DFT results

## Σ5(210) copper grain boundary with the atom at its most open site removed
LDA (CP2K, on a learned potential's structure, transmission mesh ang: 130) results
RA: 0.132 fΩ m²